We ran optB86b-vdW on a neutral Sn vacancy in ordered Sn0.125Ge0.125Si0.75 (space group Pmm2) (32-atom cell, from the pure elements) (remark: doubtful: it includes the strain energy of another functional's geometry) and found that its defect formation enthalpy ΔH_f is 2.04 eV. We ran LDA on V substituting for Zn in Cu2ZnGeTe4 (space group I-42m) (1 in 5) (remark: doubtful: the run may have ended in a false, metastable or unconverged electronic or spin state) and found that its total magnetization of the cell is 0.002 Bohr magnetons and its highest spin magnetic moment among all atomic sites is 0.001 Bohr magnetons. We ran HSE12+SOC on a two-dimensional crystal of HgPF6Br (space group P1) (1 layer) (remark: doubtful) and found that its direction-averaged hole mass m_h (harmonic mean) is 0.986 m_0. We ran HLE16 on a (11-20) slab of ordered Mg0.25Hg0.5Zn0.25Te (space group R3m) (4.5 Å film) and found that its theoretical minimum direct band gap is 2.361 eV. When a Ru-on-Ir substitution in BaIrO5 (space group P-1) (1 in 4) is calculated with r2SCAN (remark: doubtful), the substitution energy is -0.98 eV. When a (100) slab of IrRhNi2 (space group I-4m2) (7.2 Å film) is calculated with HSE06, the workfunction is 5.23 eV. We ran BEEF-vdW on Nb2Ni3Al (space group P63/mmc) and found that its E_form is -0.34 eV per atom. When a neutral Hg vacancy (site 2 of 2) in Cd3Hg2ZnTe6 (space group Pm) (24-atom cell, from the pure elements) is calculated with optB88-vdW (remark: doubtful: it includes the strain energy of another functional's geometry), the defect formation enthalpy ΔH_f is 1.84 eV. When a neutral Cu-on-Al antisite defect (next to 3 Cu) in Y3CuAl3 (space group P-1) (28-atom cell, from the pure elements) is calculated with LDA (remark: doubtful: it includes the strain energy of another functional's geometry), the defect formation enthalpy ΔH_f is 0.97 eV. When a (101) slab of RuNi2Al3 (space group P4/mmm) (11.2 Å film) is calculated with PBEsol, the workfunction is 4.50 eV. When a neutral O interstitial in Sr2Cu (space group C2/m) (36-atom cell) is calculated with SOGGA, the electronic DOS in a window of about ±0.4 eV centered on the Fermi energy is 0.765 states/eV per atom. When a (110) slab of BeCN2 (space group I-42d) (8.1 Å film) is calculated with HSE06, the ionization potential is 7.38 eV. When Mg3RuPd2In2Ge (space group Amm2) is calculated with PBEsol, the bulk modulus B is 100 GPa. We ran r2SCAN+rVV10 on V4Ni2Pd (space group Cmmm) and found that its electronic DOS in a window of about ±0.4 eV centered on the Fermi energy is 1.021 states/eV per atom and its alloy formation enthalpy from the P6/mmm parent compounds V4Ni3 and V4Pd3 is 6.917 meV/atom. When the (110) surface of Pt3S4Te2 (space group C2/m) (11.3 Å film) is calculated with r2SCAN, the electronic DOS in a window of about ±0.2 eV centered on the Fermi energy is 0.349 states/eV per atom. We ran PBEsol on Hf4PdPtNi2Si4 (space group Pm) and found that its volume per atom is 17.0 Å³ per atom.